{"compound": "Zr₂B₂C", "space_group": "R3̄m", "method": "DFT (r2SCAN)", "line resistivity at 8 nm linewidth and 300 K (square cross-section, r2SCAN) [micro-ohm cm]": 34.2}
{"compound": "Be₄Sr₃Si₄B₄O₂₁", "space_group": "P2₁", "method": "hybrid DFT (HSE06)", "calculated smallest direct gap [eV]": 7.91}
{"compound": "Cu₂LuLi₂Te₄", "space_group": "R3̄m", "method": "r2SCAN+D4", "atomic volume [Å³ per atom]": 23.8}
{"compound": "CdSrO₂", "space_group": "Fd3̄m", "method": "hybrid DFT (HSE06)", "calculated band gap [eV]": 3.16}
{"compound": "Ti4Al2CO", "space_group": "P-3m1", "method": "DFT (r2SCAN)", "minimum over directions of the phonon-limited resistivity ρ at room temperature (r2SCAN, with SOC correction if any) [micro-ohm cm]": 27.07}
{"compound": "Cd₂HgMgS₄", "space_group": "I4̄2m", "method": "DFT (r2SCAN)", "electron DOS mass [m_e]": 0.19, "valence-band DOS effective mass [m_e]": 1.87, "smallest splitting between the lowest and next conduction bands near the conduction band minimum [eV]": 2.29, "smallest principal value of the conduction-band effective mass tensor [m_e]": 0.19, "largest principal value of the conduction-band effective mass tensor [m_e]": 0.20, "magnitude of the exchange splitting of the conduction band edge [eV]": 0.00}
{"compound": "Ti₂ScB₄C", "space_group": "P6₃/mmc", "system": "(101̄5) face", "method": "DFT (r2SCAN)", "γ_surf [J/m2]": 2.96}
{"compound": "wurtzite-derived zinc silicon nitride", "method": "hybrid DFT (HSE06)", "E_f [eV per atom]": -0.88}
{"compound": "Ru₃Ti₃AsP₂", "space_group": "P3", "method": "isotropic Eliashberg theory in PBEsol", "superconducting critical temperature Tc from the isotropic Eliashberg equations [K]": 17.1}
{"compound": "Fe₄B₆O₁₃", "space_group": "Cc", "method": "HSE06, on the structure from r2SCAN+U, of the electrons alone, at long wavelengths", "birefringence δ": 0.016, "refractive index": 1.706}
{"compound": "HoLiS₂", "space_group": "Fd3̄m", "method": "r2SCAN+rVV10", "E_f [eV per atom]": -2.14}
{"compound": "CaAsPO₆", "space_group": "P6̄c2", "method": "DFT (r2SCAN)", "net spin moment [Bohr magnetons per atom]": 0.00}
{"compound": "TaMg₂Cu₃O₆", "space_group": "C2/m", "system": "(010) face", "method": "DFT (r2SCAN)", "VBM depth below vacuum [eV]": 3.98}
{"compound": "Li2MgBi", "space_group": "Fm-3m", "method": "r2SCAN+rVV10", "transport spin polarisation Pt (negative for minority spin) [%]": 0.00, "rms Fermi velocity [10⁵ m/s]": 9.68, "lowest Drude plasma frequency in any crystal direction [eV]": 6.02, "electron mean free path–resistivity product λρ_0 [10⁻¹⁶ Ω m²]": 13.7, "resistivity–mean free path product along the most favorable axis [10⁻¹⁶ Ω m²]": 13.7, "ρ × λ (worst-case axis) [10⁻¹⁶ Ω m²]": 13.7}
{"compound": "orthorhombic magnesium silicon nitride", "space_group": "Pna2₁", "method": "DD-r2SCANH", "offset of the lowest direct gap above the band gap computed with DD-r²SCANH [eV]": 0.45}
{"compound": "GePo", "space_group": "P2₁3", "system": "carriers: holes", "method": "HSE06 with spin-orbit coupling where it matters, averaged at 300 K, over all directions", "⟨mh*⟩ (HSE06) [m_e]": 0.09}
{"compound": "Pb₂GeS₄", "space_group": "P2₁", "method": "an optimally tuned hybrid with spin-orbit coupling", "calculated band gap [eV]": 2.25, "experiment": "Pb2GeS4 (α, monoclinic, P21/c): band gap = 2.29 eV"}
{"compound": "Ti2Pd2In", "space_group": "P4/mbm", "method": "DFT (r2SCAN)", "E_f [eV per atom]": -0.54}
{"compound": "Pd2Pt", "space_group": "P-3m1", "system": "(0001) surface", "method": "r2SCAN+rVV10", "work function Φ [eV]": 5.28}
{"compound": "Ti₃ScN₃", "space_group": "Cm", "system": "(001) face", "method": "DFT (r2SCAN)", "γ_surf [J/m2]": 2.25}
{"compound": "HgCdZn2S4", "space_group": "I-42m", "method": "hybrid DFT (HSE06)", "calculated band gap [eV]": 2.03}
{"compound": "open-framework elemental silicon (Si24)", "space_group": "Cmcm", "method": "DFT (r2SCAN)", "net spin moment [Bohr magnetons per atom]": 0.00}
{"compound": "grumiplucite (HgBi₂S₄)", "space_group": "C2/m", "method": "r2SCAN+D4", "E_f [eV per atom]": -0.41}
{"compound": "Nb₃La₃Ca₂O₁₄", "space_group": "P1", "method": "DFT (r2SCAN)", "E_f [eV per atom]": -3.42}